Computed values

| compound | case | functional | remark | result |
|---|---|---|---|---|
| the reaction cyclo[CH2CH2CH2CHCHCH]* → chd* + H* on W(110) | chd: 1,3-cyclohexadiene | optB88-vdW//rev-vdW-DF2 | the same calculation in rev-vdW-DF2 missed its lab check | activation barrier from the adsorbed reactant 0.34 eV |
| surface reaction CHCHC_ads → CCHC_ads + H_ads on single-crystal Ir(211) | - | rev-vdW-DF2 | this method missed its lab check | activation barrier from the adsorbed reactant 1.26 eV |
| the reaction Rh(CH3)(CO)2* → Rh(CO)2* + CH3* on Rh(111) | - | optB88-vdW//rev-vdW-DF2 | the same calculation in rev-vdW-DF2 missed its lab check | activation barrier from the adsorbed reactant 0.30 eV |
| the reaction CNH* → NH* + C* on Si-terminated hexagonal MoSi2(10-11) | - | RPBE//rev-vdW-DF2 | - | activation barrier from the adsorbed reactant 1.36 eV |
| surface reaction NH2_ads → NH_ads + H_ads on single-crystal Mo(110) | - | RPBE//rev-vdW-DF2 | - | activation barrier from the adsorbed reactant 0.62 eV |
| reaction Ru(Cp)* → Ru(cyclo[CCHCHCHCH])* + H* on Ru(10-15) | - | r2SCAN+rVV10//rev-vdW-DF2 | the same calculation in rev-vdW-DF2 missed its lab check; the barrier may be far too high, as the path may not begin at the reactant's lowest pose | activation barrier from the adsorbed reactant 1.01 eV |
| the reaction AlH2(CH2CHCH2)* → AlH2* + CH2CHCH2* on Al/Co-terminated CoAl(110) | - | r2SCAN+rVV10//rev-vdW-DF2 | the same calculation in rev-vdW-DF2 missed its lab check; the slab's lower magnetic state isn't used | activation barrier from the adsorbed reactant 0.55 eV; energy of the transition state relative to the gas-phase reactant -3.48 eV |
| bond cleavage in CH3OH* yielding CH2OH* and H* on the Mo/N-terminated (001) facet of β-phase Mo2N | - | r2SCAN+rVV10//rev-vdW-DF2 | the same calculation in rev-vdW-DF2 missed its lab check | activation barrier from the adsorbed reactant 0.82 eV; energy of the transition state relative to the gas-phase reactant -0.28 eV |
| surface reaction Ir(cyclo[CH2CH2CHCHCH2CHCHCH])(ads) → Ir(ads) + cyclo[CH2CH2CHCHCH2CHCHCH](ads) on IrAl(110) (Al/Ir termination) | - | r2SCAN+rVV10//rev-vdW-DF2 | the same calculation in rev-vdW-DF2 missed its lab check | activation barrier from the adsorbed reactant 2.70 eV |
| scission of CH2NH2* into CH2NH* and H* on γ-TiAl(110) terminated by Al | - | r2SCAN+rVV10//rev-vdW-DF2 | the same calculation in rev-vdW-DF2 missed its lab check; the slab's lower magnetic state isn't used | activation barrier from the adsorbed reactant 1.14 eV |
| C2H5(a) → C2H4(a) + H(a) on Ti5Si3(0001)-Si/Ti | - | RPBE//rev-vdW-DF2 | its magnetic state may differ from rev-vdW-DF2's; the program warned about an electronic state; the barrier may be too low, as DFT didn't follow the whole path | activation barrier from the adsorbed reactant 0.90 eV |
| the reaction Ti(N(CH3)2)3(NH2)(Cp)* → Ti(N(CH3)2)2(NH2)(Cp)* + N(CH3)2* on N/Ti-terminated TiN(100) | - | optB88-vdW//rev-vdW-DF2 | the same calculation in rev-vdW-DF2 missed its lab check | activation barrier from the adsorbed reactant 0.54 eV |
| the reaction Al(CH3CH(CH2)CH3)(iPr-amd)* → Al(iPr-amd)* + CH3CH(CH2)CH3* on Al-terminated θ-CuAl2(001) | iPr-amd: N,N'-diisopropylacetamidinate | r2SCAN+rVV10//rev-vdW-DF2 | the same calculation in rev-vdW-DF2 missed its lab check; the saddle has no imaginary mode on a rigid slab | activation barrier from the adsorbed reactant 0.60 eV |
| reaction SiClI* → SiI* + Cl* on Si-terminated ZrSi2(021) (axes c < a < b) | - | optB88-vdW//rev-vdW-DF2 | the same calculation in rev-vdW-DF2 missed its lab check; the saddle is mainly another motion than the bond's breaking | activation barrier from the adsorbed reactant 0.25 eV |
| the reaction CH3CH(CH2)NC(CH3)NC(CH2)CH3* → CH3C(CH2)NC(CH3)N* + CH3CHCH2* on Cu(111) | - | optB88-vdW//rev-vdW-DF2 | the same calculation in rev-vdW-DF2 missed its lab check | activation barrier from the adsorbed reactant 1.18 eV |
| surface reaction Ta(NH)I4(a) → TaNI4(a) + H(a) on the N termination of ε-TaN(10-11) | - | rev-vdW-DF2 | this method missed its lab check; only an estimate, as no saddle converged; further bonds break past the saddle | activation barrier from the adsorbed reactant 0.72 eV |